BAs (F-43m), P on B's site at the As core of the 90° Shockley partial, Burgers vector 1/6⟨112⟩, line along ⟨110⟩, glide plane (111), core structure: glide set, with the double-period reconstruction, one defect per 13.5 Å of line by r²SCAN => nearest-neighbour distance of P in the bulk, charge state +2 2.29 Å, q_Löwdin(P), bulk, defect charge +2 0.20 e
aluminum nitride (AlN) (#186), P substituting for N at an a-type threading edge dislocation (TED), Burgers vector 1/3⟨11-20⟩, line along [0001], glide plane (1-100), core structure: 4 ring, one defect per 10.0 Å of line by r²SCAN => dNN(P) at the dislocation core, q = 0 2.36 Å, Löwdin charge on P at the dislocation core in charge state 0 -0.43 e, core-centre distance of the minimum-energy site, charge 0 0.5 Å, Voronoi excess volume, before segregation, of its most favourable core site at charge 0 16.3 %